DFT results

We ran ωB97M-V//r²SCAN+rVV10 with a CCSD(T) cluster correction on the reaction SiCl2(g) + Cl* → SiCl3* (insertion in a surface bond) at a surface Si atom on Cl-terminated Si(001)-(2×1) under −3.0% in-plane strain (cell cross-section 2.22 nm² parallel to the surface) (remark: not checked against measurements) and found that its activation barrier (from the adsorbed state) is 0.64 eV, its transition-state energy (relative to the separated reactants) is 0.34 eV, its reverse barrier is 1.73 eV and its overall barrier (largest rise from any state to a later one) is 0.64 eV.
When the reaction O-H* + O-MoOCl3* → (O)2MoOCl2* + HCl (later ligand exchange; following O-H* + MoOCl4 → O-MoOCl3* + HCl; the grafted Mo is bonded to one O and one OH of the surface) on non-crystalline SiO$_{2}$ with 4.1 surface OH per nm² (cell cross-section 1.45 nm² parallel to the surface) is calculated with r²SCAN+rVV10 (remark: this method missed its lab check on barriers; one patch of a glass that a learned potential made), the activation barrier is 1.11 eV and the reverse barrier (from the adsorbed products) is 0.70 eV.